Calculated properties

DFT-PBE run on rock-salt PbTe (Fm-3m) finished: calculated smallest valence-to-conduction band gap at the same k-point = 0.827 eV [experiment: smallest direct gap = 0.32 eV (rocksalt, 300 K, direct)]